| crystal | symmetry | method | result |
|---|---|---|---|
| K2NiF4-type Ca2SiO4 | I4/mmm | HSE06@PBE | calculated band gap 6.43 eV |
| tetragonal MnFePtNi | P4mm, #99 | DFT (LDA) | total magnetic moment per atom 1.70 μB per atom |